Calculated properties

Crystal & Space group & Case & Functional & Remark & Calculated band gap [eV] \\
\hline
Ca2C & Fm-3m & - & hybrid DFT (HSE06) & - & 0.82 \\
C$_3$H$_3$N$_3$Cl$_4$ & C2 & - & r²SCAN+D4 & - & 3.26 \\
TlVS3 & P63mc & - & r²SCAN+rVV10 & - & 0.00 \\
CsBaF$_3$ & Cmcm & - & hybrid DFT (HSE06) & - & 7.95 \\
LiTmTe$_2$ & I-42d & - & r²SCAN+rVV10 & 4f levels left out & 2.53 \\
phenakite-type Li$_2$BeF$_4$ & - & - & DD-r²SCANH & - & 14.66 \\
Cr2SiO4 & Fddd & - & DFT (PBE) & - & 1.73 \\
KNaCaSn & P4/nmm & - & DFT (r2SCAN) & - & 1.12 \\
Rb$_2$TiBr$_4$F$_2$ & I4/mmm & - & hybrid DFT (HSE06) & - & 2.70 \\
AgCoP$_2$Se$_6$ & P-31c & start: r²SCAN & GW (G0W0 from r²SCAN) & - & 1.06 \\
CeRuAl & P-62m & - & DFT (r2SCAN) & - & 0.00 \\
KFeO$_2$ & I-42d & - & hybrid DFT (HSE06) & - & 4.61 \\
V$_3$F$_8$ & C2/m & - & r²SCANh & - & 0.58 \\
alpha-LiSiON & - & - & hybrid DFT (HSE06) & - & 7.14 \\
Ba$_2$Rh$_4$GaSn & P-3m1 & - & r²SCAN+rVV10 & - & 0.00 \\
Cs2SiTe3 & C2/m & - & hybrid DFT (HSE06) & - & 1.84 \\